SiCl4 adsorbed on Si-terminated IrSi(011) (axes b < a < c) precovered with 5.1 F per nm², 1.57 nm² cell / RPBE//rev-vdW-DF2 (remark: the same calculation in rev-vdW-DF2 missed its lab check on clean surfaces) / adsorption energy (negative if bound) 0.50 eV / change in adsorption energy from the clean surface (positive if weaker) 0.22 eV
Al(N(CH3)2)3 adsorbed on Al/Ni-terminated NiAl(110) precovered with 6.1 Cl per nm², 1.64 nm² cell / RPBE//rev-vdW-DF2 (remark: the same calculation in rev-vdW-DF2 missed its lab check on clean surfaces; the search may have missed a lower arrangement of the layer) / adsorption energy (negative if bound) 0.35 eV / change in adsorption energy from the clean surface (positive if weaker) 1.10 eV
ZrCl<sub>4</sub> adsorbed on TiN(111) with F occupying all sites of the next N layer, molecular adsorbate, areal density 1.08 nm⁻² / r2SCAN+rVV10 (remark: not checked against measurements; an idealized termination; at best metastable, as a reacted form is lower in r2SCAN+rVV10) / adsorption energy (negative if bound) -0.44 eV
Ru(C6H6)(tmm) adsorbed on Ru(0001) precovered with 7.5 CO per nm², 1.59 nm² cell, tmm: trimethylenemethane / r2SCAN+rVV10//rev-vdW-DF2 (remark: the same calculation in rev-vdW-DF2 missed its lab check on clean surfaces) / adsorption energy (negative if bound) -2.17 eV / change in adsorption energy from the clean surface (positive if weaker) -0.07 eV